First-principles data

B-tantalum(V) oxide, interstitial fluorine atom ($\mathrm{F_{i}}$), Δμ$_i$ = 0 for all elements, relative to the elemental phases
functional: r2SCAN with HSE06 band edges
remark: a lower state may be missing; not checked against measurements
formation energy with Fermi level in mid gap: -0.21 eV
most stable charge with Fermi level in mid gap: -1 e

pristine Si(001)(2×1), band of the Si-H stretch of SiH bonded to three Si (one mode per cell) at the reacting site after the step SiH3CH3(g) → SiH2CH3* + H* (at the two atoms of one dimer (bare Si and bare Si)), lateral cell size 2.4 nm²
functional: rev-vdW-DF2
remark: the product may have lower forms
harmonic wavenumber: 2072 cm-1

Y–O bond cleavage by HF in the yttrium silicate cluster model Y(OH)$_2$(H$_2$O)-OSi(OH)$_3$ in aqueous solution, 3 extra explicit H2O, [etchant] = 1 M, incoming ligand coordinates to the metal first
functional: ωB97M-V/C-PCM//B3LYP-D4
remark: this method missed its lab check; includes the metal's uptake of water; the metal may hold too few waters; forms with a further bridge, which can be much lower, were left out
Gibbs energy of the product complex relative to the separated reactants (25 °C): -119.6 kJ/mol

(benzene)(1,3-cyclohexadiene)ruthenium adsorbed on amorphous SiO2 with 4.1 F per nm², molecularly adsorbed at 0.69 per nm²
functional: rev-vdW-DF2//r2SCAN+rVV10
remark: not checked against measurements; one small patch, and a learned potential made the glass; the surface is metastable, as it has a lower form
adsorption energy (negative if bound): -0.58 eV

a-InGaZnO$_4$ obtained at a quenching rate of 3 K ps⁻¹, O atom (bonded to 1 In, 1 Ga and 1 Zn; 2.85 Å from the defect) at an O vacancy holding one H (charge +1; as H on metal; the missing O was bonded to 1 In, 1 Ga and 1 Zn; nearest metals In at 1.7 Å, Ga at 2.1 Å, Zn at 2.2 Å, Zn at 2.8 Å and Ga at 3.0 Å)
functional: LAK on r2SCAN geometries
remark: such values missed their lab check; a learned potential made the glass
quadrupole coupling C_Q of ¹⁷O: 2.94 MHz

β-Si3N4(0001) with 6.0 OH and 6.0 NH per nm², reaction Hacac → acac* + H* (by O-H scission, opening one of the surface's Si-N bonds; Hacac = acetylacetone (enol)), 1.50 nm² cell, gas at 10 Pa
functional: transition-state theory on rev-vdW-DF2//r2SCAN+rVV10
remark: this method missed its lab check on sticking probabilities; the slab has a lower form; with estimated vibrations
log10 of the rate constant of the reaction from the adsorbed state in s⁻¹ (250 °C): -7.5

Al(C$_2$H$_5$)Cl$_2$_ad → Al(C$_2$H$_5$)Cl_ad + Cl_ad on Al-terminated γ-TiAl (110)
functional: r2SCAN+rVV10//rev-vdW-DF2
remark: the same calculation in rev-vdW-DF2 missed its lab check; the slab's lower magnetic state isn't used
activation barrier from the adsorbed reactant: 0.26 eV
energy of the transition state relative to the gas-phase reactant: -1.68 eV

4H-carborundum, chromium on the silicon site (CrSi), 4H polytype, charge 0, spin 1, on the quasi-cubic site of Si, about C3v symmetry, nucleus: Cr with 4 C at 1.94 to 1.97 Å, part of the defect and with the most spin
functional: r2SCAN on HSE06 geometries
net spin on the atom (in its Voronoi cell): 2.078 electrons